Computed values

(001)-oriented CuCl2 surface, reaction Cu* + Cl* + CH3COOH(g) → Cu(CH3COO)* + HCl(g) at a top Cu atom (originally bonded to 4 Cl), 1.67 nm^2 surface supercell | HSE06-D3(BJ)//r2SCAN+rVV10 (remark: not checked against measurements; a lower magnetic state may exist) | reaction energy ΔE for taking up the ligand 0.65 eV
single interstitial Li atom in a-Ir45Ta55, relaxation started from the biggest holes in the network, averaged over sites | PBEsol on r2SCAN geometries (remark: the same calculation in r2SCAN missed its lab check; a learned potential made the glass; some hops end in hardly any well; single hops understate the barrier to diffusion) | minimum migration energy for one hop 1.37 eV
Ru substituting for Co at the coincidence interface of Si-terminated CoSi2(111) with Ru(0001), area per solute 0.86 nm², surface cell ratio 7:13, relative rotation 5.2°, residual Ru strain 2% / 2% | DFT (PBEsol) (remark: the same calculation in r2SCAN missed its lab check; an idealized interface, with no sites tried inside the Ru; the conductor would break within itself first) | Rice-Wang strengthening energy per solute atom (positive = strengthening, negative = embrittling), solute remaining on the Ru surface 3.55 eV
gaseous GaH2(hmds), name: (bis(trimethylsilyl)amido)dihydridogallium | G0W0@ωB97X-D3(BJ)//ωB97X-D3(BJ) (remark: not checked against measurements) | ionization energy of occupied level 8, counted from the highest, degenerate levels grouped 13.4 eV | ionization energy of occupied level 9, counted from the highest, degenerate levels grouped 13.7 eV | ionization energy of occupied level 10, counted from the highest, degenerate levels grouped 14.2 eV | ionization energy of occupied level 11, counted from the highest, degenerate levels grouped 14.5 eV | ionization energy of occupied level 12, counted from the highest, degenerate levels grouped 14.9 eV | ionization energy of occupied level 13, counted from the highest, degenerate levels grouped 15.8 eV
the reaction (CH3)2NNH2* → N(CH3)2* + NH2* on Mo(110) precovered with 5.3 Br per nm², 1.12 nm² cell | harmonic transition-state theory on r2SCAN+rVV10//rev-vdW-DF2 (remark: the same calculation in rev-vdW-DF2 missed its lab check on clean surfaces' barriers; the layer rearranges into a higher form than its reference, and a lower one may exist; may be too fast, as any rise to the separated fragments isn't counted) | log10(k_1/s⁻¹), forward step, T = 200 °C 8.4 | log10(k_1/s⁻¹), forward step, T = 300 °C 9.3 | log10(k_1/s⁻¹), forward step, T = 400 °C 9.9
fourth transition state in the aqueous cleavage of the Si-N bond of SiF2-NH in the ring SiF2NH(SiH2NH) (a cluster model of silicon nitride) by H3PO4, 3 further explicit waters, etchant at 1 mol/L, associative path; at this point: Si-O forms | B3LYP-D4/C-PCM | d(Si–N) for the bond to the leaving group 2.019 Å | imaginary-mode frequency ν_i (magnitude) 79 cm⁻¹ | length of the forming Si–O bond 2.812 Å | bond angle between the attacking and departing groups 68 degrees
amorphous 10:1:1 indium-gallium-zinc oxide, O atom (bonded to 4 In at 2.03 to 2.48 Å), pristine structure from quench run 6 | DFT (r2SCAN) (remark: such values missed their lab check; a learned potential made the glass) | ¹⁷O quadrupole coupling constant (C_Q) 2.17 MHz | asymmetry parameter η of the electric field gradient tensor 0.39
pristine Si0.5Ge0.5(100) with buckled dimers in a p(2×2) arrangement, surface Ge atom (bonded to 3 Si, and to Si of the adsorbate; 0.5 Å below the adsorbate-free surface's top heavy atom) beside reacted SiF4 (split into F3Si (on Ge) and F (on Si)), surface concentration Γ = 0.82 nm⁻² | PBEsol ΔSCF on r2SCAN+rVV10 geometries (remark: its lab check passed, but had no case like this; one random arrangement of the alloy; a 3p hole stands in for the 3d one; other products may be lower) | Ge 3d5/2 binding energy (referenced to the vacuum level of the adsorbate-free surface, calibrated to one measured line) 34.15 eV | Ge 3d5/2 CLS relative to the substrate component 0.23 eV